First-principles data

Task: estimate the ωB97M-V//ωB97X-D3(BJ) result for the gas-phase dissociation Ta(iPr)Cl4 → Ta(iPr)Cl3 + Cl (remark: not checked against measurements).
Answer: BDE at 0 K 3.76 eV

Q: What does B2GP-PLYP-D3(BJ)//ωB97X-D3(BJ) give for the gas-phase dissociation Ni(CO)3(py) → Ni(CO)3 + pyridine (py: pyridine) (remark: not checked against measurements)?
A: The BDE at 0 K is 1.27 eV.

Task: estimate the ωB97M-V//ωB97X-D3(BJ) result for the gas-phase dissociation W(CO)5(N2) → W(CO)5 + N2 (remark: not checked against measurements).
Answer: BDE at 0 K 0.96 eV

Q: What does r²SCAN-D4//ωB97X-D3(BJ) give for the gas-phase dissociation tBuCHO → tBu + HCO (parent molecule: 2,2-dimethylpropanal) (remark: not checked against measurements)?
A: The BDE at 0 K is 3.07 eV.

Q: What does r²SCAN-D4//ωB97X-D3(BJ) give for the gas-phase dissociation Ti(MeCp)Br3 → Ti(MeCp)Br2 + Br (remark: not checked against measurements)?
A: The BDE at 0 K is 3.25 eV.

Task: estimate the CCSD(T)//ωB97X-D3(BJ) result for the gas-phase dissociation GaMe2(CF3) → GaMe2 + CF3 (remark: not checked against measurements).
Answer: BDE at 0 K 3.36 eV

Q: What does CCSD(T)//ωB97X-D3(BJ) give for the VO + NH2 dissociation channel of the isolated VO(NH2) molecule (remark: not checked against measurements; some of this molecule's thresholds have a large triples correction)?
A: The BDE at 0 K is 3.41 eV.

Task: estimate the B2GP-PLYP-D3(BJ)//ωB97X-D3(BJ) result for cleavage of the AsI2–O bond in gas-phase AsOI2 (remark: not checked against measurements).
Answer: BDE at 0 K 3.35 eV

Q: What does CCSD(T)//ωB97X-D3(BJ) give for the gas-phase dissociation SnMe2F → SnMe2 + F (remark: not checked against measurements)?
A: The BDE at 0 K is 4.01 eV.

Q: What does B2GP-PLYP-D3(BJ)//ωB97X-D3(BJ) give for the gas-phase dissociation GaCl(NMe2) → Ga(NMe2) + Cl (remark: not checked against measurements)?
A: The BDE at 0 K is 2.46 eV.

Task: estimate the r²SCAN-D4//ωB97X-D3(BJ) result for the gas-phase dissociation Sn(vinyl)4 → Sn(vinyl)3 + C2H3 (remark: not checked against measurements).
Answer: BDE at 0 K 2.91 eV

Task: estimate the PBE0-D3(BJ)//ωB97X-D3(BJ) result for the gas-phase dissociation Ru(C2H4)(CO)2 → Ru(C2H4)(CO) + CO (remark: not checked against measurements; a ground state's spin is unsure).
Answer: BDE at 0 K 2.03 eV

Task: estimate the r²SCAN-D4//ωB97X-D3(BJ) result for the gas-phase dissociation NbEtF4 → NbF4 + C2H5 (remark: not checked against measurements).
Answer: BDE at 0 K 2.20 eV

Q: What does PBE0-D3(BJ)//ωB97X-D3(BJ) give for the gas-phase dissociation Rh(PF3) → Rh + PF3 (remark: not checked against measurements; a ground state's spin is unsure; an atom's spin-orbit lowering may be too small)?
A: The BDE at 0 K is 2.17 eV.

Task: estimate the ωB97M-V//ωB97X-D3(BJ) result for the gas-phase dissociation SiCl(NMe2)2 → Si(NMe2)2 + Cl (remark: not checked against measurements).
Answer: BDE at 0 K 2.80 eV

Q: What does r²SCAN-D4//ωB97X-D3(BJ) give for the gas-phase dissociation GaBr3(SMe2) → GaBr3 + Me2S (remark: not checked against measurements)?
A: The BDE at 0 K is 1.15 eV.